PBEsol run on W2Pt (I4/mcm), on the lattice of W2Co (remark: without LO-TO splitting) finished: highest optical phonon frequency at Γ = 393 cm-1